DFT results

compound  symmetry  system  functional  remark  result
Zr<sub>3</sub>O<sub>2</sub>  R-3c  -  HSE06  -  mean density of states in a window of roughly ±0.4 eV centred on E<sub>F</sub> 0.172 states/eV per atom
Ta2MoO6  C2/m  -  r2SCAN  -  magnetization M 0.38 μB/atom
Ni<sub>2</sub>HfSi<sub>2</sub>  P4/nmm  Ti<sub>Hf</sub> defect, substituted fraction x = 1/8  PBEsol  -  mean density of states in a window of roughly ±0.4 eV centred on E<sub>F</sub> 0.470 states/eV per atom
GaPdBa  P6<sub>3</sub>/mmc  -  HSE06  -  ΔH<sub>f</sub> -0.66 eV per atom
Hf2RhAl3  R-3m  -  SCAN+rVV10  -  mean density of states in a window of roughly ±0.4 eV centred on E<sub>F</sub> 0.703 states/eV per atom
NiTi<sub>2</sub>  I4/mcm  (101) face, 13.2 Å thick film  BEEF-vdW  -  vacuum work function 3.93 eV
Li2MnBr2Cl2  Pmm2  -  r2SCANh  -  magnetization M 0.71 μB/atom
AuAcAsH  P3m1  neutral V<sub>Ac</sub> defect, 32-atom cell, chemical potentials of the pure elements  HSE06  doubtful: it includes the strain energy of another functional's geometry  energy of formation 6.26 eV